P at the (10-13)[1-210] symmetric tilt grain boundary in hcp Ru, substituting for Ru, 4.5 solute atoms per nm² by PBEsol + Landauer transport (remark: the same calculation in r2SCAN missed its lab check on pure metals' clean boundaries; may not be converged) -> solute-induced increase in specific grain boundary resistance 0.323 fΩ m², RA product 0.643 fΩ m², R̄ 52.9 %, area-normalized Landauer conductance 0.8226 ×10¹⁵ S/m²
clean CoSi₂(111) surface with Si–Co–Si trilayer termination, C atom (bonded to 3 H and C; one of 2 alike) of intact adsorbed acetone, coverage 0.91 per nm² by PBEsol ΔSCF on r2SCAN+rVV10 geometries (remark: its lab check passed, but had no case like this; a bond of the surface opens) -> C 1s core-level binding energy relative to EF (calibrated against one experimental peak) 284.21 eV
gaseous GeOF2, name: difluorooxogermanium by PBE0-D3(BJ)//ωB97X-D3(BJ) (remark: not checked against measurements) -> adiabatic ionization energy 11.32 eV, EA (vertical) 1.15 eV, adiabatic EA 2.53 eV, anion vertical electron detachment energy (VEDE) 3.71 eV
aqueous cleavage of the Si-O bond of Si-OH at a corner of the cube Si8O12, whose other corners bear H (a cluster model of SiO2) by HF2⁻, 3 further explicit waters, etchant at 1 mol/L, associative path by LC-ωPBE-D3(BJ)/SMD//B3LYP-D4 (remark: this method missed its lab check; the change with temperature is unreliable) -> per-bond log10 TST rate (rate in s⁻¹) for 1 M etchant at T = 80 °C 1.9
the gas-phase dissociative ionization e⁻ + Hhfac → CF3C(O)CHC(CF2)OH + F⁺ + 2 e⁻, parent molecule: hexafluoroacetylacetone (enol) by r2SCAN-D4//ωB97X-D3(BJ) -> thermochemical reaction threshold ΔE(0 K) 22.13 eV
individual K atom on a free-standing 1H-WSe₂ monolayer in which O occupies one Se site of the upper Se plane by HSE06+rVV10 on r2SCAN+rVV10 geometries (remark: the same calculation in r2SCAN+rVV10 missed its lab check) -> depth of the deepest binding site below the free-atom energy (positive if bound) 1.70 eV, penetration transition-state energy vs. free atom 6.10 eV, ΔE_min (ref. adatom on pristine sheet) -0.56 eV, relative energy of the pass-through transition state (zero: adatom on pristine sheet) 7.25 eV
amorphous SiO₂ with 4.1 OH per 100 Å² of surface, reaction O-H* + Mo(cht)(CO)3 → O-Mo(CO)3(cht·H)* (Mo(cht)(CO)3 = tricarbonyl(cycloheptatriene)molybdenum) at a full inhibitor layer of bis(dimethylamino)dimethylsilane (bound by SiMe2(NMe2)2 + H* → SiC4H12N* + C2H7N; 2.1 per nm²), 1.45 nm² cell, gas at 10 Pa by transition-state theory on optB88-vdW//r2SCAN+rVV10 (remark: not checked against measurements; one patch of a glass that a learned potential made; the product can fall back, so it assumes a further step that takes 1 s; the slab has a lower form; with estimated vibrations) -> log10(net TOF / s⁻¹) at 150 °C, without competing reactions -15.6, log10(net TOF / s⁻¹) at 250 °C, without competing reactions -15.4, log10(net TOF / s⁻¹) at 350 °C, without competing reactions -15.2
missing N atom near the interface of an Al₂O₃ film on Al₀.₂₅Ga₀.₇₅N(0001), 1.5 Å into the Al0.25Ga0.75N from interface 1, the Ga face, (0001), of Al0.25Ga0.75N against Al2O3, at a site bonded to 1 Al + 3 Ga by DFT (r2SCAN) (remark: one site in one model; the defect moves or rebonds away from this site; not converged with the cell's size; the same calculation in HSE06 missed its lab check) -> Et − Ev (+3/+1), Al₀.₂₅Ga₀.₇₅N 1.02 eV
cyclo[CCHCH(O)CHCHCH] adsorbed on Rh(211) by r2SCAN+rVV10//rev-vdW-DF2 (remark: the same calculation in rev-vdW-DF2 missed its lab check; the slab's lower magnetic state isn't used) -> formation energy (gas-phase references: H₂O, CH₄, H₂) 6.47 eV
hydroxylated monoclinic ZrO₂(1̄11) with 4.5 bridging OH/nm², reaction OH* + EtSH → SEt* + H2O (surface group's replacement), 1.33 nm² cell by r2SCAN+rVV10 (remark: the product isn't quite the equation's) -> change in zero-point energy from the separated reactants to the separated products 0.01 eV
gas-phase reaction Mo(CO)5(NMe3) → Mo(CO)5 + NMe3 by a collision-limit estimate on ωB97M-V//PBE0-D3(BJ) (remark: not checked against measurements) -> log10 of the upper-bound first-order rate constant (s⁻¹) in the high-pressure limit at 200 °C 4.2, log10 of the upper-bound first-order rate constant (s⁻¹) in the high-pressure limit at 300 °C 6.6, log10 of the upper-bound first-order rate constant (s⁻¹) in the high-pressure limit at 400 °C 8.3
Rh₅B₄ (#194), r2SCAN structure by hybrid DFT (HSE06) -> product of bulk resistivity and electron mean free path for current along a, with constant mean free path 16.4 ×10⁻¹⁶ Ω m², ρλ along the c axis at constant λ 14.8 ×10⁻¹⁶ Ω m², constant-mean-free-path ρλ (harmonic mean over the three principal axes) 15.8 ×10⁻¹⁶ Ω m²
β-Si₃N₄(0001) slab terminated by 6.0 NH₂ and 6.0 NH per square nanometer of surface, C atom (in C8H11O2Si; bonded to 2 C and Si) of the adsorbed product of the step N-H* + SiPh(OMe)3 → N-SiPh(OMe)2* + MeOH, coverage 0.67 per nm² by PBEsol ΔSCF on r2SCAN+rVV10 geometries (remark: not checked against measurements; the product may have lower forms) -> core-level C 1s binding-energy shift (relative to C bonded to 2 C and Si in gaseous SiPh(OMe)3) -1.16 eV
gaseous Lu(OH)⁺, doublet, cation of: hydroxolutetium by ωB97X-D3(BJ) -> harmonic frequency 1 of 4 (lowest to highest) 463 cm^-1, harmonic frequency 2 of 4 (lowest to highest) 476 cm^-1, harmonic frequency 3 of 4 (lowest to highest) 762 cm^-1, harmonic frequency 4 of 4 (lowest to highest) 3929 cm^-1
Ni (nickel), diffusion of interstitial F, path: the lowest for long-range travel by RPBE (remark: a loosely converged saddle) -> migration energy barrier 0.50 eV
aqueous Ge-Si scission with H₂F₃⁻ as the etching species (Ge(SiH₃)(OH)₂-SiH₃ cluster for SiGe), 3 further explicit waters, etchant at 1 mol/L, direct path with no adduct by ωB97M-V/SMD//B3LYP-D4 (remark: this method missed its lab check; the change with temperature is unreliable; ωB97M-V's barriers for Ge and SiGe are far above those from measured etch rates) -> free energy of activation ΔG_act (80 °C, max. rise from reactants or any prior minimum) 148.2 kJ mol⁻¹, per-bond log10 TST rate (rate in s⁻¹) for 1 M etchant at T = 80 °C -9.1
[MoF₂(OH)₂(H₂O)₂](aq), octahedral, triplet by B3LYP-D4/C-PCM with 12 explicit outer waters -> mean Mo–F bond distance 1.994 angstrom, ⟨r(Mo–OOH)⟩ 1.923 angstrom, mean Mo–O(water) bond distance 2.192 angstrom, no. of H-bonds donated to outer H₂O 5, nHB accepted from outer-shell waters 4
GeAsSe (#52), Sb-on-Se substitution, in the growth that favours it most, with chemical potentials relative to the elements of 0 eV for Sb and -0.5 eV for Se by r2SCAN+rVV10 with HSE06 band edges (remark: not checked against measurements) -> energy of formation for net charge +1 with the electron chemical potential at the VBM 0.51 eV, energy of formation for net charge 0 with the electron chemical potential at the VBM 1.08 eV, energy of formation for net charge -1 with the electron chemical potential at the VBM 2.43 eV, formation energy (EF = Eg/2) 1.08 eV
CO adsorbed on TiN(100) exposing both N and Ti atoms by optB88-vdW//rev-vdW-DF2 (remark: the same calculation in rev-vdW-DF2 missed its lab check on binding energies) -> harmonic Gibbs free energy of adsorption at 10 Pa and 200 °C 0.22 eV, harmonic Gibbs free energy of adsorption at 10 Pa and 300 °C 0.44 eV, harmonic Gibbs free energy of adsorption at 10 Pa and 400 °C 0.66 eV
gas-phase ion-pair formation e⁻ + AlBr3(NHMe2) → AlBr2(NHMe2)⁺ + Br⁻ + e⁻ by r2SCAN-D4//ωB97X-D3(BJ) (remark: not checked against measurements) -> thermochemical reaction threshold ΔE(0 K) 7.12 eV
one Sr atom on free-standing monolayer h-BN with a six-atom hole (one ring) whose 6 rim atoms each carry one H by r2SCAN+rVV10 (remark: this method missed its lab check) -> depth of the deepest binding site below the free-atom energy (positive if bound) 0.27 eV, penetration transition-state energy vs. free atom 1.15 eV, E_f at the lowest-energy site (μ_Sr = bulk Sr) 1.71 eV, energy change on moving one Sr atom from the bulk to the transition state for crossing the sheet 3.13 eV, ΔE_min (ref. adatom on pristine sheet) -0.05 eV, relative energy of the pass-through transition state (zero: adatom on pristine sheet) 1.37 eV
clean molybdenum (110) surface, reaction Ru(EtCp)2 → Ru(EtCp)* + EtCp* (Ru(EtCp)2 = bis(ethylcyclopentadienyl)ruthenium) at a full inhibitor layer of acetylacetone (enol) (bound by Hacac → C5H7O2* + ½ H2; 3.3 per nm²), 1.54 nm² cell by r2SCAN+rVV10 (remark: not checked against measurements; a surface atom is drawn up, over an unknown barrier; from a constrained structure, not a true saddle) -> TS energy relative to separated reactants 6.13 eV, activation barrier from the adsorbed state 6.80 eV, shift of the transition-state energy by the inhibitor, inhibited less uninhibited surface, each at its best site 8.61 eV
the aqueous cleavage of the Si-O bond of Si(OH)3-OH by HF with H3O⁺, 3 further explicit waters, etchant at 1 mol/L, its parts already together, associative path by PBE0-D3(BJ)/SMD//B3LYP-D4 (remark: this method missed its lab check) -> reactant-complex free energy at 25 °C, referenced to the free reactants 19.4 kJ mol⁻¹, ΔG(separated reactants → TS1) for Si-F formation with 3 H transfers at 25 °C 61.9 kJ mol⁻¹, free energy of the adduct intermediate relative to the isolated reactants at 25 °C 20.0 kJ mol⁻¹, free energy of the second transition state (Si–O bond breaking) relative to the isolated reactants at 25 °C 29.1 kJ mol⁻¹, relative Gibbs energy of the post-reaction complex (25 °C, separated reactants as zero) -5.3 kJ mol⁻¹
Ir (iridium) (#225), isolated 2.31 nm thick (100) slab, 12 atomic layers, 300 K, current along [011] by DFT (r2SCAN) (remark: not checked against measurements) -> width-normalised ballistic conductance for a chemical potential shift of -0.2 eV 47.1 G₀/nm, width-normalised ballistic conductance for a chemical potential shift of -0.1 eV 46.0 G₀/nm, width-normalised ballistic conductance for a chemical potential shift of +0.1 eV 49.3 G₀/nm, width-normalised ballistic conductance for a chemical potential shift of +0.2 eV 49.5 G₀/nm